First-principles data

r²SCAN+rVV10 run on O vacancy near the a-HfO2/monolayer-MoS2 interface, interface 1, 2.1 Å into a-HfO2, site CN = 3 (Hf), εF at VBM of ML-MoS2, μ set by the O2 molecule (remark: one site in one model; a lower structure may be missing; not checked against measurements) finished: formation energy (charge +2) = 0.60 eV